DFT results

formula; symmetry; system; theory; remark; result
ordered Ba₀.₅Sr₀.₁₂₅Ca₀.₃₇₅; P4/mmm; point defect Zr_{Sr}, 1 in 4; r2SCAN+SOC; -; energy of substitution 2.25 eV
(311) InNi₃ surface; Pm-3m; 5.6 Å film; r²SCAN; doubtful; workfunction 4.34 eV
(100) TiZr₂Si₂ surface; P4/mbm; 6.8 Å film; GAM; -; workfunction 3.39 eV
In₂Y₄O; P2₁/m; -; r²SCAN; -; E_f -1.34 eV per atom
Co₂Y₂Mg₃; P2/m; -; r²SCAN; -; "lattice parameter along the a axis 3.709 Å; unit-cell edge length b 3.889 Å; c 10.61 Å; crystallographic density Dx 4.062 g cm⁻³; avg. NN distance rNN 2.731 Å; average distance between Y and its 6 nearest neighbours 2.861 Å"
(110) CrNbN surface; P4/nmm; 6.4 Å film; PBEsol; -; density of states within about 0.2 eV of the Fermi energy 0.639 states/eV per atom
beta-tungsten silicide; -; point defect Cu_{W}, 1 in 9; r2SCAN+rVV10; -; energy of substitution 2.89 eV
Ac₂S₂Te; P-3m1; -; HSE06; -; "lattice parameter along the a axis 4.890 Å; c 8.026 Å; crystallographic density Dx 6.453 g cm⁻³; avg. NN distance rNN 3.051 Å; shortest interatomic distance 2.930 Å"
Al₇ZnBa₂; P-4m2; point defect V_{Al}× (site 1 of 5), 40-atom cell; optPBE-vdW; -; density of states within about 0.4 eV of the Fermi energy 0.351 states/eV per atom
(110) Cu₂SiS₃ surface; Cmc2₁; 10.9 Å film; r2SCAN+D4; -; EA 3.85 eV
(001) Pd₈BaP₂ surface; C2/m; 15.0 Å film; HSE06; -; density of states within about 0.2 eV of the Fermi energy 0.265 states/eV per atom
(001) Pt₂Fe surface; I4/mmm; 22.6 Å film; LDA; doubtful: it includes the strain energy of another functional's geometry; surface energy 2.25 J/m2
SnCdCu₂Se₂Te₂; Fmm2; point defect I_{Te}, 1 in 8; vdW-DF2; doubtful: it includes the strain energy of another functional's geometry; energy of substitution -0.32 eV
BiTi₃; C2; point defect Tiᵢ×, 32-atom cell; r2SCAN+D3(BJ); -; density of states within about 0.4 eV of the Fermi energy 1.008 states/eV per atom
AcCuTeO6; P312; neutral O vacancy, 27-atom cell, from the pure elements; SevenNet-0 (machine-learned potential); -; energy of formation 1.31 eV
(110) GaV₂Ti₂S₈ surface; Imm2; 9.7 Å film; r²SCAN; -; workfunction 5.29 eV
NiCuZnAl; F-43m; -; PET-OMat-S (machine-learned potential); without LO-TO splitting; top zone-centre optical mode 284 1/cm
(10-10) diindium selenide surface; P-3m1; 10.5 Å film; LDA; doubtful: it includes the strain energy of another functional's geometry; surface energy 0.46 J/m2
VZr₂Se₆; R-3; -; r2SCAN+rVV10; -; magnetization M 0.13 μ_B/atom
Al₂W₃Zr₃C₄; P3m1; point defect Nb_{Zr} (site 2 of 3), 1 in 12; r²SCAN; -; energy of substitution 0.43 eV
Ge6Si5C; Pm; Bi substituting for Ge (site 2 of 6), 1 in 12; MACE-MPA-0 (machine-learned potential); -; energy of substitution 1.12 eV
ZrScLa₂As₄; P2/m; point defect V_{La}× (site 1 of 2), 32-atom cell, from the pure elements; r²SCAN; -; energy of formation 4.47 eV
2H-tungsten(IV) telluride; -; point defect Sn_{Te}, 1 in 16; PET-OMat-S (machine-learned potential); doubtful: it includes the strain energy of another functional's geometry; energy of substitution 1.95 eV
SnSi10C; Pm; neutral Si vacancy (site 1 of 10), 48-atom cell; SCAN+rVV10; doubtful; "total magnetic moment per cell 0.001 μ_B; maximum local spin moment 0.000 μ_B"
Sr3WO6; P21/c; Mg substituting for Sr (8-fold site), 8.33% Mg; GW (G₀W₀@r2SCAN); -; "calculated largest energy gap near the Fermi level 5.041 eV; calculated energy gap between occupied and unoccupied states 5.041 eV"
(10-11) ZnNi₄ surface; R-3m; 4.3 Å film; HSE06; -; calculated electronic band gap 0.00 eV
(110) Al₃Ni₂Mn surface; P4/mmm; 5.9 Å film; HSE12; -; calculated electronic band gap 0.00 eV
GaCr₃Zn₂Se₈; R-3m; point defect V_{Se}× (next to 2 Cr, 1 Ga and 1 Zn), 28-atom cell; r²SCAN; not the ground state; "mean radial displacement of the defect's first coordination shell (positive outward) 0.317 Å; largest displacement magnitude among host-lattice atoms 0.770 Å"
ULi₂N₂; P-3m1; point defect P_{N}, 1 in 18; PBEsol; -; energy of substitution 1.84 eV
(10-10) RuY₃Ba surface; P6₃/mmc; 20.2 Å film; r²SCAN; -; density of states within about 0.2 eV of the Fermi energy 1.114 states/eV per atom
Sc₄C₃; I-43d; -; M06-2X; -; "calculated largest energy gap near the Fermi level 3.232 eV; calculated energy gap between occupied and unoccupied states 3.232 eV"
Co3GaC; Pm-3m; B substituting for C, 1 in 7; r²SCAN; -; "lattice parameter along the a axis 3.701 Å; average of the 6 shortest interatomic distances from the doping site 1.886 Å; atomic volume change ΔΩ/Ω0 0.452 %"